We ran PET-OMat-S (machine-learned potential) on Ta3Si3C5 (Cm) and found that its G_H is 119.5 GPa and its E_VRH is 303.6 GPa.
We ran PET-OMat-S (machine-learned potential) on In8N5P3 (P3m1) and found that its G_H is 36.10 GPa, its E_VRH is 94.77 GPa, its stiffness matrix element C11 is 130.9 GPa, its stiffness matrix element C12 is 55.76 GPa, its stiffness matrix element C13 is 58.95 GPa and its stiffness matrix element C33 is 151.0 GPa.
When 2H delafossite copper indium oxide is calculated with r²SCAN, the G_H is 39.62 GPa, the E_VRH is 108.7 GPa, the stiffness matrix element C11 is 190.3 GPa, the stiffness matrix element C12 is 81.11 GPa and the stiffness matrix element C13 is 109.8 GPa.
We ran MACE-MPA-0 (machine-learned potential) on scandium tantalate (P2_1) and found that its G_H is 93.44 GPa, its E_VRH is 243.1 GPa, its Hill-averaged Poisson ratio is 0.301, its longitudinal sound velocity v_l (polycrystalline) is 6.766 km/s, its aggregate shear-wave velocity V_S is 3.611 km/s and its elastic-constant Debye temperature T_D is 536.8 K.
We ran SevenNet-l3i5 (machine-learned potential) on SnSi11 (P3m1) and found that its G_H is 41.41 GPa, its E_VRH is 106.1 GPa, its stiffness matrix element C11 is 140.9 GPa, its stiffness matrix element C12 is 53.54 GPa, its stiffness matrix element C13 is 47.87 GPa and its stiffness matrix element C33 is 146.9 GPa.
We ran PET-OMAD-S (machine-learned potential) on La2CdPb (Amm2) and found that its G_H is 18.43 GPa, its E_VRH is 48.69 GPa, its Hill-averaged Poisson ratio is 0.321, its longitudinal sound velocity v_l (polycrystalline) is 2.990 km/s, its aggregate shear-wave velocity V_S is 1.535 km/s and its elastic-constant Debye temperature T_D is 161.7 K.
We ran SevenNet-l3i5 (machine-learned potential) on Zn7S6Se (R3m) and found that its G_H is 28.44 GPa, its E_VRH is 74.93 GPa, its stiffness matrix element C11 is 114.1 GPa, its stiffness matrix element C12 is 49.28 GPa, its stiffness matrix element C13 is 41.56 GPa and its stiffness matrix element C33 is 122.2 GPa.
When Hf2TaNbN4 (P-6m2) (P-6m2 order with 20% unlike pairs) is calculated with PET-MAD-S 1.6 (machine-learned potential), the G_H is 182.8 GPa, the E_VRH is 438.5 GPa, the highest Γ-point phonon frequency of the simulation cell is 667.6 cm⁻¹, the configurational energy relative to the ordered P3m1 structure containing 20% unlike pairs is 1.096 meV/atom, the Hill-averaged Poisson ratio is 0.200 and the longitudinal sound velocity v_l (polycrystalline) is 6.141 km/s.
We ran Stillinger-Weber (force field) on HgCdSTe (R3m) and found that its G_H is 20.79 GPa, its E_VRH is 54.73 GPa, its stiffness matrix element C11 is 76.00 GPa, its stiffness matrix element C12 is 34.64 GPa, its stiffness matrix element C13 is 34.58 GPa and its stiffness matrix element C33 is 88.18 GPa.
We ran PET-MAD-S 1.6 (machine-learned potential) on Lu3ScAg4 (Im-3m) and found that its G_H is 33.73 GPa, its E_VRH is 87.54 GPa, its stiffness matrix element C11 is 102.9 GPa, its stiffness matrix element C12 is 56.63 GPa and its stiffness matrix element C44 is 43.43 GPa.
We ran GFN1-xTB (tight binding) on Cu2ClI (Pmc21) and found that its G_H is 14.93 GPa and its E_VRH is 41.08 GPa.
When Mn2Re2O7 (Fd-3m) is calculated with PET-OMat-S (machine-learned potential), the G_H is 75.22 GPa, the E_VRH is 195.9 GPa, the stiffness matrix element C11 is 257.5 GPa, the stiffness matrix element C12 is 119.0 GPa, the stiffness matrix element C44 is 79.44 GPa and the Hill-averaged Poisson ratio is 0.302.